Simulation summary

When holes in 4H-ZnSe (space group P6₃mc) is calculated with r2SCAN+SOC, the thermopower S with 1e+18 carriers/cm³ at 600 K is 594 μV K⁻¹, the thermopower S with 1e+19 carriers/cm³ at 600 K is 397 μV K⁻¹, the thermopower S with 1e+20 carriers/cm³ at 600 K is 207 μV K⁻¹ and the thermopower S with 1e+21 carriers/cm³ at 600 K is 70 μV K⁻¹. When Ca2 O5 S1 (space group C2/m) is calculated with r²SCAN (remark: has imaginary modes; without LO-TO splitting), the highest Γ-point phonon frequency is 1173 cm⁻¹.